Simulation summary

When a neutral vacant gold site (next to 4 Al, 6 Au, 1 Mg and 3 Sc) in MgScAu4Al2 [R-3m, #166] (simulation box of 32 atoms) is calculated with optB88-vdW, the density of states N(E) averaged over approximately EF ± 0.4 eV is 0.378 states/eV per atom.

When the (110) surface of TiTa2Mo3 [P4/mmm] (4.5 Å film) is calculated with PET-OMat-S (machine-learned potential), the surface energy σ is 2.34 J/m2.

When a magnesium-for-nickel substitution in Ni2SiO4 spinel (1 of 8 replaced) is calculated with DFT-r2SCAN, the total magnetization of the cell is 14 μB and the largest atomic spin magnetic moment is 1.682 μB.

We ran PBEsol+D3 on a lead-for-bismuth substitution in NaBi2 [Fd-3m, #227] (1 of 16 replaced) (remark: doubtful: it includes the strain energy of another functional's geometry) and found that its energy of substitution is 0.31 eV.

We ran DFT-r2SCAN on a scandium-for-zirconium substitution in ZrNbAl4 [F-43m, #216] (1 of 4 replaced) and found that its density of states N(E) averaged over approximately EF ± 0.4 eV is 0.359 states/eV per atom.

We ran DFT-r2SCAN on TaNbMoMn(110) [F-43m, #216] (t_film = 8.8 Å) and found that its surface energy σ is 2.89 J/m2.

We ran DFT-r2SCAN on NaAg2Cl3(100) [I4/mmm, #139] (t_film = 5.8 Å) and found that its electron affinity (EA) is 3.51 eV.

We ran TM on V substituting for Ta in AlB2-type TaB2 [P6/mmm] (1 in 8) and found that its energy of substitution is -0.16 eV.

We ran DFT (LDA) on Ta2Mn3Ge [R-3m] and found that its density of states N(E) averaged over approximately EF ± 0.4 eV is 1.068 states/eV per atom, its spin polarisation near the Fermi level is 40.51 % and its largest atomic spin magnetic moment is 1.066 μB.

When TaVGe [P-62m, #189] is calculated with SevenNet-l3i5 (machine-learned potential), the average volume per atom is 15.3 Å³/atom.

We ran PET-OMat-S (machine-learned potential) on VW8(110) [I4/mmm, #139] (t_film = 19.9 Å) and found that its surface energy σ is 3.19 J/m2.

When a carbon-for-nitrogen substitution in Zr3InN2 [P63/mmc, #194] (1 of 12 replaced) is calculated with DFT-PBEsol, the density of states N(E) averaged over approximately EF ± 0.4 eV is 0.467 states/eV per atom.

We ran vdW-DF2 on Mo substituting for Cd in Cu2CdGeTe4 [I-42m] (1 in 5) (remark: doubtful: it includes the strain energy of another functional's geometry) and found that its energy of substitution is 1.66 eV.

When Sc4RuAg [P4/mmm, #123] is calculated with DFT-PBEsol, the density of states N(E) averaged over approximately EF ± 0.4 eV is 1.225 states/eV per atom.

When Mg3PdIn [C2/m, #12] is calculated with SevenNet-l3i5 (machine-learned potential) (remark: without LO-TO splitting), the highest Γ-point phonon frequency is 254 cm-1.

We ran DFT-PBEsol on the (0001) surface of Pd3In [P63/mmc] (20.4 Å film) and found that its calculated bandgap is 0.00 eV.